[r2SCAN] BAs in F-43m, in shear on (111) along [11-2], other stresses relaxed: distance between the B-As neighbours that the load stretches most (at 0% shear strain) = 2.072 Å, distance between the B-As neighbours that the load stretches most (at 1.4% shear strain) = 2.073 Å, distance between the B-As neighbours that the load stretches most (at 3.5% shear strain) = 2.074 Å, distance between the B-As neighbours that the load stretches most (at 7% shear strain) = 2.079 Å, distance between the B-As neighbours that the load stretches most (at 10.5% shear strain) = 2.086 Å, distance between the B-As neighbours that the load stretches most (at 14% shear strain) = 2.095 Å